Calculated properties

Within phonons alone in r2SCAN, at 300 K, Ti₅TaC₆ (C2/m) is found to have an electron MFP at room temperature from r²SCAN of 12.2 nm.
Within phonons alone in r2SCAN, at 300 K, CaCu4Al8 (I4/mmm) is found to have an electron MFP at room temperature from r²SCAN of 20.3 nm.
Sc6Ir2O (P21/c) was studied in phonons alone in r2SCAN, at 300 K, where its electron MFP at room temperature from r²SCAN equals 1.5 nm.
Lu₂Ir₃Si₅ (Ibam) was studied in phonons alone in r2SCAN, at 300 K, where its electron MFP at room temperature from r²SCAN equals 3.3 nm.
Within phonons alone in r2SCAN, at 300 K, Li₆Mg₃Ga (P2₁/m) is found to have an electron MFP at room temperature from r²SCAN of 7.1 nm.
Within phonons alone in r2SCAN, at 300 K, PrSn₂ (Cmmm) is found to have an electron MFP at room temperature from r²SCAN of 6.7 nm.
LaScSi₃ (Cmcm) was studied in phonons alone in r2SCAN, at 300 K, where its electron MFP at room temperature from r²SCAN equals 6.7 nm.
ScPt2In2 (P-3m1) was studied in phonons alone in r2SCAN, at 300 K, where its electron MFP at room temperature from r²SCAN equals 20.1 nm.
Zr₂As₃Se (P4mm) was studied in phonons alone in r2SCAN, at 300 K, where its electron MFP at room temperature from r²SCAN equals 10.5 nm.
Within phonons alone in r2SCAN, at 300 K, ZrGeSi (C2/c) is found to have an electron MFP at room temperature from r²SCAN of 9.6 nm.
Within phonons alone in r2SCAN, at 300 K, LaIr2As2 (P4/nmm) is found to have an electron MFP at room temperature from r²SCAN of 4.8 nm.
famatinite-type Cu₃SbSe₄ was studied in phonons alone in r2SCAN, at 300 K, where its electron MFP at room temperature from r²SCAN equals 8.1 nm.
ZrIn (P4/mmm) was studied in phonons alone in r2SCAN, at 300 K, where its electron MFP at room temperature from r²SCAN equals 8.8 nm.
La₂ZnO₂ (I4/mmm) was studied in phonons alone in r2SCAN, at 300 K, where its electron MFP at room temperature from r²SCAN equals 4.4 nm.
Within phonons alone in r2SCAN, at 300 K, Hf₃InN (Cmcm) is found to have an electron MFP at room temperature from r²SCAN of 5.8 nm.
Within phonons alone in r2SCAN, at 300 K, ZrTa5C6 (C2/m) is found to have an electron MFP at room temperature from r²SCAN of 4.2 nm.
ScRuSi (Pnma) was studied in phonons alone in r2SCAN, at 300 K, where its electron MFP at room temperature from r²SCAN equals 2.2 nm.
Within phonons alone in r2SCAN, at 300 K, Ho₃Cu₆Sn₅ (Immm) is found to have an electron MFP at room temperature from r²SCAN of 9.6 nm.
Within phonons alone in r2SCAN, at 300 K, Sc₂IrIn (P4/mmm) is found to have an electron MFP at room temperature from r²SCAN of 6.3 nm.
Ti₃B₄ (Immm) was studied in phonons alone in r2SCAN, at 300 K, where its electron MFP at room temperature from r²SCAN equals 11.9 nm.
Within phonons alone in r2SCAN, at 300 K, Mg₂Ni₂Sn (Immm) is found to have an electron MFP at room temperature from r²SCAN of 11.7 nm.
Within phonons alone in r2SCAN, at 300 K, ScZr3N4 (Pm-3m) is found to have an electron MFP at room temperature from r²SCAN of 6.7 nm.
TiV₂C₃ (P-3m1) was studied in phonons alone in r2SCAN, at 300 K, where its electron MFP at room temperature from r²SCAN equals 2.9 nm.
Within phonons alone in r2SCAN, at 300 K, ScNiGa2 (Cmcm) is found to have an electron MFP at room temperature from r²SCAN of 8.5 nm.
TiV₃Ga₂C₂ (P3m1) was studied in phonons alone in r2SCAN, at 300 K, where its electron MFP at room temperature from r²SCAN equals 6.3 nm.
Ni₃PdSi₄ (Pm) was studied in phonons alone in r2SCAN, at 300 K, where its electron MFP at room temperature from r²SCAN equals 11.6 nm.
Within phonons alone in r2SCAN, at 300 K, Pt₅Ge₂ (C2/c) is found to have an electron MFP at room temperature from r²SCAN of 5.1 nm.
Ag3Al (R3) was studied in phonons alone in r2SCAN, at 300 K, where its electron MFP at room temperature from r²SCAN equals 18.6 nm.
Sc₈HfN₆ (R-3) was studied in phonons alone in r2SCAN, at 300 K, where its electron MFP at room temperature from r²SCAN equals 8.6 nm.
Sc₃Ir₄Al (Pmmm) was studied in phonons alone in r2SCAN, at 300 K, where its electron MFP at room temperature from r²SCAN equals 124.5 nm.
Within phonons alone in r2SCAN, at 300 K, Hf₄GeN₃ (P6₃/mmc) is found to have an electron MFP at room temperature from r²SCAN of 4.1 nm.
Ru₃GaGe₂ (P-3m1) was studied in phonons alone in r2SCAN, at 300 K, where its electron MFP at room temperature from r²SCAN equals 13.9 nm.